Calculated properties

DFT-r2SCAN gives a configurationally random alloy of CaLu0.5Al1.5O4 (Pnma) a mean atomic volume of 10.3 Å³ per atom. DFT-r2SCAN gives a configurationally random alloy of V0.25Mo0.75P4 (C2/c) a mean atomic volume of 16.3 Å³ per atom. DFT-r2SCAN gives a configurationally random alloy of SrHf0.75Sn0.25O3 (I4/mcm) (remark: The cell didn't keep the structure that is given, since the atoms of one kind of site moved 0.32 Å together, so its values are those of a distorted form) a mean atomic volume of 13.6 Å³ per atom. DFT-r2SCAN predicts that Sc4GeSe3 (I4/mmm) has a mean atomic volume of 20.5 Å³ per atom. r²SCAN+rVV10 gives a configurationally random alloy of Pb0.489Mg0.511Se (Fm-3m) a mean atomic volume of 24.7 Å³ per atom. DFT-r2SCAN gives Sc6Te2Se (C2/m) a mean atomic volume of 22.8 Å³ per atom. r²SCAN+rVV10 predicts that Sn2TeBr2 (R-3m) has a mean atomic volume of 33.1 Å³ per atom. DFT-r2SCAN gives a configurationally random alloy of Ge0.889Sn0.111 (Fd-3m) a mean atomic volume of 24.1 Å³ per atom. DFT-r2SCAN gives a configurationally random alloy of Cu2Zn0.917Mg0.083SiSe4 (Pmn2_1) a mean atomic volume of 21.2 Å³ per atom. DFT-r2SCAN predicts that a configurationally random alloy of Si0.933Nb0.067C (F-43m) has a mean atomic volume of 10.6 Å³ per atom. DFT-r2SCAN gives CuBSeS (Cc) a mean atomic volume of 15.4 Å³ per atom. DFT-r2SCAN gives ZrNiGa (P-62m) a mean atomic volume of 15.5 Å³ per atom. r²SCAN+rVV10 predicts that Pr3CBr5 (P-1) has a mean atomic volume of 30.9 Å³ per atom. r²SCAN+rVV10 predicts that BaRhGa (P4/nmm) has a mean atomic volume of 26.3 Å³ per atom. DFT-r2SCAN predicts that a configurationally random alloy of Ba0.246Sr0.754O (Fm-3m) has a mean atomic volume of 18.2 Å³ per atom. r²SCAN+U+rVV10 predicts that Tl2MnBr2Cl2 (C2/m) has a mean atomic volume of 29.2 Å³ per atom.